Calculated properties

formula; space group; functional; volume per atom [Å3/atom]
Na3LiB4C4; P-6m2; MS2; 9
MnAl; P4/mmm; DFT (PBEsol); 13